We ran DFT (r2SCAN) on Sr2Pd4CuGe3 [P-4m2] and found that its lattice constant a is 4.383 Å and its lattice constant c is 10.10 Å.
We ran DFT-LDA on ReLi2I6 [P-31m, trigonal] (remark: not the ground state) and found that its magnetic moment is 0.33 μB per atom.